* VGeSi in I4mm, on the lattice of WGeSi: revPBE density of states within about 0.2 eV of the Fermi energy 0.443 states/eV per atom, mean Fermi velocity ⟨v$_F$⟩ 4.795 10⁵ m/s
* Al3N2As in P3m1: r²SCAN+D3(BJ) density of states within about 0.2 eV of the Fermi energy 0.174 states/eV per atom, direction-averaged ω$_p$ 4.154 eV, ab-plane unscreened plasma frequency 4.473 eV, Drude plasma energy ħω_p along the c axis 3.429 eV, ρ × λ (directional average) 20.95 10⁻¹⁶ Ω m², ρλ perpendicular to the c-axis 18.63 10⁻¹⁶ Ω m²
* CaPd2Si2 in I4/mmm, on the lattice of CaNi2Si2: PBEsol density of states within about 0.2 eV of the Fermi energy 0.531 states/eV per atom, direction-averaged ω$_p$ 4.819 eV, ab-plane unscreened plasma frequency 4.512 eV, Drude plasma energy ħω_p along the c axis 5.380 eV, ρ × λ (directional average) 11.45 10⁻¹⁶ Ω m², ρλ perpendicular to the c-axis 11.92 10⁻¹⁶ Ω m²
* TiNbMoAl$_5$ in P4/mmm: revTPSS density of states within about 0.2 eV of the Fermi energy 0.553 states/eV per atom
* Ta$_2$NbRu$_3$ in P4/mmm: PBE density of states within about 0.2 eV of the Fermi energy 0.743 states/eV per atom
* hcp strontium in P6$_3$/mmc: r2SCAN density of states within about 0.2 eV of the Fermi energy 1.246 states/eV per atom, mean Fermi velocity ⟨v$_F$⟩ 3.052 10⁵ m/s
* ε-zirconium dihydride, at 5 GPa: r2SCAN density of states within about 0.2 eV of the Fermi energy 0.182 states/eV per atom, mean Fermi velocity ⟨v$_F$⟩ 4.764 10⁵ m/s
* iridium (Ir), at 12 GPa: r2SCAN density of states within about 0.2 eV of the Fermi energy 0.849 states/eV per atom, mean Fermi velocity ⟨v$_F$⟩ 8.416 10⁵ m/s
* kotulskite (palladium monotelluride): rev-vdW-DF2 density of states within about 0.2 eV of the Fermi energy 0.505 states/eV per atom, mean Fermi velocity ⟨v$_F$⟩ 5.746 10⁵ m/s
* MnP-type nickel monosilicide: PBEsol density of states within about 0.2 eV of the Fermi energy 0.254 states/eV per atom
* CoAl in P4/mmm, on the lattice of TaAl: PBEsol density of states within about 0.2 eV of the Fermi energy 1.753 states/eV per atom, mean Fermi velocity ⟨v$_F$⟩ 2.099 10⁵ m/s, DOS spin polarization near E$_F$ -69.02 %, largest local magnetic moment (spin contribution) 1.014 μB, direction-averaged ω$_p$ 4.865 eV, ab-plane unscreened plasma frequency 4.329 eV
* VMoSi in F-43m: PBE density of states within about 0.2 eV of the Fermi energy 0.682 states/eV per atom, mean Fermi velocity ⟨v$_F$⟩ 3.731 10⁵ m/s, DOS spin polarization near E$_F$ -1.00 %, largest local magnetic moment (spin contribution) 1.512 μB
* RePt in Pmma: TPSS density of states within about 0.2 eV of the Fermi energy 0.876 states/eV per atom, mean Fermi velocity ⟨v$_F$⟩ 3.691 10⁵ m/s
* PtRu2 in P-3m1: r2SCAN density of states within about 0.2 eV of the Fermi energy 0.995 states/eV per atom, mean Fermi velocity ⟨v$_F$⟩ 5.433 10⁵ m/s, direction-averaged ω$_p$ 8.168 eV, ab-plane unscreened plasma frequency 8.996 eV, Drude plasma energy ħω_p along the c axis 6.189 eV, ρ × λ (directional average) 4.719 10⁻¹⁶ Ω m²
* NiAs-type SnCu in P63/mmc: vdW-DF2 density of states within about 0.2 eV of the Fermi energy 0.372 states/eV per atom, mean Fermi velocity ⟨v$_F$⟩ 10.54 10⁵ m/s
* nickel monoboride (NiB) in Cmcm, +3% biaxial strain in the (001) plane: rev-vdW-DF2 density of states within about 0.2 eV of the Fermi energy 0.315 states/eV per atom, mean Fermi velocity ⟨v$_F$⟩ 4.216 10⁵ m/s, strain energy 18.17 meV atom⁻¹, mean biaxial stress (tension positive) 11.71 GPa
* hcp Zn in P63/mmc, +1.2% uniaxial strain along [11-20]: r2SCAN density of states within about 0.2 eV of the Fermi energy 0.189 states/eV per atom, mean Fermi velocity ⟨v$_F$⟩ 14.12 10⁵ m/s, direction-averaged ω$_p$ 9.174 eV, ρ × λ (directional average) 9.565 10⁻¹⁶ Ω m²; vs measured: unstrained Zn (P63/mmc): plasma energy = 10.01 eV
* AgCd in Pm-3m: PBE density of states within about 0.2 eV of the Fermi energy 0.249 states/eV per atom, mean Fermi velocity ⟨v$_F$⟩ 14.63 10⁵ m/s, direction-averaged ω$_p$ 9.250 eV, ρ × λ (directional average) 8.865 10⁻¹⁶ Ω m²
* ZnCu$_2$Ge in Fm-3m: PBEsol density of states within about 0.2 eV of the Fermi energy 0.321 states/eV per atom, mean Fermi velocity ⟨v$_F$⟩ 8.648 10⁵ m/s
* AuCu$_2$In in P3m1, on the lattice of AuAg2In: PBEsol density of states within about 0.2 eV of the Fermi energy 0.302 states/eV per atom, direction-averaged ω$_p$ 6.760 eV, ab-plane unscreened plasma frequency 6.872 eV, Drude plasma energy ħω_p along the c axis 6.529 eV, ρ × λ (directional average) 11.16 10⁻¹⁶ Ω m², ρλ perpendicular to the c-axis 10.44 10⁻¹⁶ Ω m²
* titanium diantimonide (TiSb$_2$) in I4/mcm, +1.5% biaxial strain in the (001) plane: vdW-DF2 (remark: doubtful) density of states within about 0.2 eV of the Fermi energy 0.399 states/eV per atom
* TiNbN$_2$ in P-6m2: rSCAN density of states within about 0.2 eV of the Fermi energy 0.610 states/eV per atom, mean Fermi velocity ⟨v$_F$⟩ 2.379 10⁵ m/s
* AuCd in P6$_3$/mmc: PBEsol density of states within about 0.2 eV of the Fermi energy 0.267 states/eV per atom, mean Fermi velocity ⟨v$_F$⟩ 11.23 10⁵ m/s, direction-averaged ω$_p$ 7.267 eV, ab-plane unscreened plasma frequency 7.370 eV, Drude plasma energy ħω_p along the c axis 7.057 eV, ρ × λ (directional average) 11.77 10⁻¹⁶ Ω m²
* RhCuAl2 in P4/mmm: WC density of states within about 0.2 eV of the Fermi energy 0.294 states/eV per atom, mean Fermi velocity ⟨v$_F$⟩ 7.150 10⁵ m/s
* Ta$_3$VC$_2$ in P3m1: MS2 density of states within about 0.2 eV of the Fermi energy 0.303 states/eV per atom
* ordered Hf$_{0.5}$Zr$_{0.5}$NbN$_2$ in P-6m2, on the lattice of HfTaNb2N4: r2SCAN density of states within about 0.2 eV of the Fermi energy 0.327 states/eV per atom
* In$_2$NP in P3m1: revTPSS density of states within about 0.2 eV of the Fermi energy 0.125 states/eV per atom
* fluorite-type PtSn2 in Fm-3m, +1.5% uniaxial strain along [111]: LDA density of states within about 0.2 eV of the Fermi energy 0.354 states/eV per atom, mean Fermi velocity ⟨v$_F$⟩ 8.755 10⁵ m/s
* NbMo$_2$ in I4/mmm: PBE+SOC density of states within about 0.2 eV of the Fermi energy 0.498 states/eV per atom, mean Fermi velocity ⟨v$_F$⟩ 7.485 10⁵ m/s
* Pd$_2$CuIn in P-6m2, on the lattice of Ag2CuIn: r²SCAN+D3(BJ) (remark: doubtful) density of states within about 0.2 eV of the Fermi energy 0.432 states/eV per atom
* MoP in P-6m2, at 4 GPa: PBEsol density of states within about 0.2 eV of the Fermi energy 0.371 states/eV per atom, mean Fermi velocity ⟨v$_F$⟩ 6.467 10⁵ m/s, direction-averaged ω$_p$ 5.649 eV, ab-plane unscreened plasma frequency 5.342 eV, Drude plasma energy ħω_p along the c axis 6.216 eV, ρ × λ (directional average) 10.94 10⁻¹⁶ Ω m²
* HfVWC2 in R3m: r²SCAN+SOC density of states within about 0.2 eV of the Fermi energy 0.302 states/eV per atom